Calculated properties

tetragonal Ag₂Lu [I4/mmm] was studied in r²SCAN (remark: metallic, and in good metals electrons carry most of the heat), where its electron thermal conductivity ke at room temperature (WF law) equals 96 W m-1 K-1, its bulk/shear modulus ratio equals 2.41, its speed of sound (longitudinal) equals 3.64 km/s, its speed of sound (transverse waves) equals 1.88 km/s, its average sound velocity equals 2.11 km/s, its Debye temperature θD equals 231 K and its theoretical minimum κL equals 0.56 W m-1 K-1.

Within r²SCAN, monoclinic Pt₃Si (remark: metallic, and in good metals electrons carry most of the heat) is found to have an electron thermal conductivity ke at room temperature (WF law) of 26 W m-1 K-1, a bulk/shear modulus ratio of 3.48, a speed of sound (longitudinal) of 4.21 km/s, a speed of sound (transverse waves) of 1.92 km/s, an average sound velocity of 2.16 km/s, a Debye temperature θD of 262 K and a theoretical minimum κL of 0.74 W m-1 K-1.

Within r²SCAN, tetragonal Hf₃Ge₂ [P4/mbm] (remark: metallic, and in good metals electrons carry most of the heat) is found to have an electron thermal conductivity ke at room temperature (WF law) of 16 W m-1 K-1, a bulk/shear modulus ratio of 1.54, a speed of sound (longitudinal) of 4.71 km/s, a speed of sound (transverse waves) of 2.78 km/s, an average sound velocity of 3.08 km/s, a Debye temperature θD of 345 K and a theoretical minimum κL of 0.81 W m-1 K-1.

Within r²SCAN, tetragonal Al₅CoSc [P4/mmm] (remark: metallic, and in good metals electrons carry most of the heat) is found to have an electron thermal conductivity ke at room temperature (WF law) of 68 W m-1 K-1, a bulk/shear modulus ratio of 1.33, a speed of sound (longitudinal) of 7.82 km/s, a speed of sound (transverse waves) of 4.79 km/s, an average sound velocity of 5.29 km/s, a Debye temperature θD of 625 K and a theoretical minimum κL of 1.5 W m-1 K-1.

Within r²SCAN, tetragonal Mg₃La₂Ba [P4/mmm] (remark: metallic, and in good metals electrons carry most of the heat) is found to have a Wiedemann–Franz estimate of the electron thermal conductivity in PBEsol at room temperature of 9.7 W m-1 K-1, a bulk/shear modulus ratio of 1.61, a speed of sound (longitudinal) of 3.53 km/s, a speed of sound (transverse waves) of 2.06 km/s, an average sound velocity of 2.28 km/s, a Debye temperature θD of 209 K and a theoretical minimum κL of 0.40 W m-1 K-1.

Within r²SCAN, RhIrZnAl [F-43m] (remark: metallic, and in good metals electrons carry most of the heat) is found to have an electron thermal conductivity ke at room temperature (WF law) of 260 W m-1 K-1, a bulk/shear modulus ratio of 1.97, a speed of sound (longitudinal) of 5.61 km/s, a speed of sound (transverse waves) of 3.09 km/s, an average sound velocity of 3.44 km/s, a Debye temperature θD of 432 K and a theoretical minimum κL of 1.2 W m-1 K-1.

Within r²SCAN, monoclinic ZnAg₃La₂ [Cm] (remark: metallic, and in good metals electrons carry most of the heat) is found to have an electron thermal conductivity ke at room temperature (WF law) of 13 W m-1 K-1, a bulk/shear modulus ratio of 3.43, a speed of sound (longitudinal) of 3.24 km/s, a speed of sound (transverse waves) of 1.48 km/s, an average sound velocity of 1.67 km/s, a Debye temperature θD of 173 K and a theoretical minimum κL of 0.42 W m-1 K-1.

Within r²SCAN, tetragonal AlZr₂Sc [P4/mmm] (remark: metallic, and in good metals electrons carry most of the heat) is found to have an electron thermal conductivity ke at room temperature (WF law) of 13 W m-1 K-1, a bulk/shear modulus ratio of 1.86, a speed of sound (longitudinal) of 5.51 km/s, a speed of sound (transverse waves) of 3.08 km/s, an average sound velocity of 3.43 km/s, a Debye temperature θD of 370 K and a theoretical minimum κL of 0.85 W m-1 K-1.

Within r²SCAN, trigonal Cu₂TbLiP₂ [P3̄m1] (remark: metallic, and in good metals electrons carry most of the heat) is found to have an electron thermal conductivity ke at room temperature (WF law) of 20 W m-1 K-1, a bulk/shear modulus ratio of 1.51, a speed of sound (longitudinal) of 5.22 km/s, a speed of sound (transverse waves) of 3.10 km/s, an average sound velocity of 3.43 km/s, a Debye temperature θD of 414 K and a theoretical minimum κL of 1.0 W m-1 K-1.

Within r²SCAN, Ti2AlSi3 [Amm2] (remark: metallic, and in good metals electrons carry most of the heat) is found to have an electron thermal conductivity ke at room temperature (WF law) of 35 W m-1 K-1, a bulk/shear modulus ratio of 1.23, a speed of sound (longitudinal) of 8.39 km/s, a speed of sound (transverse waves) of 5.24 km/s, an average sound velocity of 5.78 km/s, a Debye temperature θD of 705 K and a theoretical minimum κL of 1.8 W m-1 K-1.

Within r²SCAN, rhombohedral Cu₃La [R3̄m] (remark: metallic, and in good metals electrons carry most of the heat) is found to have an electron thermal conductivity ke at room temperature (WF law) of 23 W m-1 K-1, a bulk/shear modulus ratio of 2.98, a speed of sound (longitudinal) of 4.04 km/s, a speed of sound (transverse waves) of 1.94 km/s, an average sound velocity of 2.18 km/s, a Debye temperature θD of 245 K and a theoretical minimum κL of 0.63 W m-1 K-1.

Within r²SCAN, tetragonal HfScSb [P4/nmm] (remark: metallic, and in good metals electrons carry most of the heat) is found to have an electron thermal conductivity ke at room temperature (WF law) of 16 W m-1 K-1, a bulk/shear modulus ratio of 2.28, a speed of sound (longitudinal) of 4.21 km/s, a speed of sound (transverse waves) of 2.22 km/s, an average sound velocity of 2.48 km/s, a Debye temperature θD of 260 K and a theoretical minimum κL of 0.60 W m-1 K-1.